First-principles data

V₄GaSnN₂ (P6̄m2) by r²SCAN -> magnetic moment 0.0 Bohr magnetons per atom
Rb4La3PuO8 (R-3m) by r²SCAN -> magnetic moment 0.3 Bohr magnetons per atom
BiRhRuO₆ (P4₂nm) by r²SCAN -> magnetic moment 0.0 Bohr magnetons per atom
VNi5 (C2/m) by r²SCAN -> magnetic moment 0.1 Bohr magnetons per atom
TiAgZn₂ (P4/mmm) by r²SCAN -> magnetic moment 0.0 Bohr magnetons per atom
CsCoF₄ (I4/mcm) by r2SCAN+U -> magnetic moment 0.0 Bohr magnetons per atom
PuP₄O₁₂ (C2/m) by r2SCAN+U -> magnetic moment 0.2 Bohr magnetons per atom
Mn2Pt8Zn (C2/m) by r²SCAN -> magnetic moment 0.0 Bohr magnetons per atom
CuSc2(P2O7)2 (P21/c) by r2SCAN+U -> magnetic moment 0.0 Bohr magnetons per atom
KFeO₂ (potassium monoferrite) (Pbca) by r2SCAN+U -> magnetic moment 0.0 Bohr magnetons per atom
Sc₁₁Mg₉Co₄ (Cmmm) by r²SCAN -> magnetic moment 0.0 Bohr magnetons per atom
HfFeCo (Imma) by r²SCAN -> magnetic moment 1.0 Bohr magnetons per atom